First-principles data

rhombohedral In₂NAs in R3m, (112̄0) surface, 3.9 Å film by SevenNet-0 (machine-learned potential) => surface energy 0.27 J/m2
rhombohedral CoPd in R3̄m, (112̄0) surface, 9.2 Å film by MEAM (force field) => surface energy 2.04 J/m2
monoclinic CoAl₇ in P2/m, (110) surface, 12.1 Å film by r2SCAN meta-GGA (remark: doubtful: it includes the strain energy of another functional's geometry) => surface energy 0.91 J/m2
orthorhombic PtNiGe₂ in Pmc2₁, (010) surface, 17.9 Å film by DFT (PBEsol) => surface energy 1.91 J/m2
rhombohedral MgZn₄SSe₄ in R3m, (112̄0) surface, 4.0 Å film by PET-OMat-S+D3(BJ) (machine-learned potential) => surface energy 0.47 J/m2
chalcopyrite MgGeP₂, (110) surface, 4.1 Å film by DFT (PBEsol) => surface energy 0.68 J/m2
hexagonal Sc₂CuGeN₄ in P6̄m2, (112̄0) surface, 6.8 Å film by vdW-DF (remark: doubtful: it includes the strain energy of another functional's geometry) => surface energy 0.58 J/m2
cubic VCoSi in F4̄3m, (110) surface, 7.7 Å film by PET-OMat-S (machine-learned potential) => surface energy 2.51 J/m2
trigonal Ga₅AlN₆ in P31m, (101̄0) surface, 14.4 Å film by PET-OMat-S (machine-learned potential) => surface energy 1.68 J/m2
orthorhombic In₂AlAs₃ in Imm2, (100) surface, 4.2 Å film by DFT (PBEsol) => surface energy 0.53 J/m2
fluorite-type LuH2 in Fm-3m, (110) surface, 5.3 Å film by PET-OMat-S (machine-learned potential) => surface energy 1.16 J/m2
BaAgAs in P63/mmc, (11-20) surface, 6.8 Å film by r2SCAN meta-GGA => surface energy 0.83 J/m2
Co2FeAl in Fm-3m, (110) surface, 8.0 Å film by DFT (PBEsol) => surface energy 2.61 J/m2
η-AuSn₄ in Ccce, (001) surface, 6.5 Å film by PET-OMat-S (machine-learned potential) => surface energy 0.39 J/m2
rhombohedral ZnSiN₂ in R3m, (112̄0) surface, 6.1 Å film by DFT-LDA => surface energy 1.49 J/m2
PtCoO₂ delafossite, (112̄0) surface, 8.4 Å film by DFT (PBEsol) => surface energy 1.89 J/m2
monoclinic ZrTiGe₂Si₂ in C2, (100) surface, 6.6 Å film by r2SCAN meta-GGA (remark: doubtful: it includes the strain energy of another functional's geometry) => surface energy 1.59 J/m2
orthorhombic In₂GaSb₃ in Imm2, (010) surface, 6.8 Å film by DFT (PBE) (remark: doubtful: it includes the strain energy of another functional's geometry) => surface energy 0.40 J/m2
AlTaO4 in C2/m, (110) surface, 10.9 Å film by DFT (PBE) => surface energy 0.86 J/m2
trigonal InGaSb₂ in P3m1, (112̄0) surface, 8.9 Å film by LAK (remark: doubtful: it includes the strain energy of another functional's geometry) => surface energy 0.37 J/m2
HgZnSSe in P3m1, (11-20) surface, 10.1 Å film by r2SCAN+D4 (remark: doubtful: it includes the strain energy of another functional's geometry) => surface energy 0.29 J/m2
orthorhombic Mo₂CSi in Pmn2₁, (100) surface, 6.0 Å film by DFT-LDA (remark: doubtful: it includes the strain energy of another functional's geometry) => surface energy 3.05 J/m2
zinc-blende AlN, (110) surface, 7.7 Å film by DFT (PBE) (remark: doubtful: it includes the strain energy of another functional's geometry) => surface energy 2.30 J/m2
rock-salt PbTe in Fm-3m, (001) surface, 16.1 Å film by CHGNet 0.3.0 (machine-learned potential) => surface energy 0.08 J/m2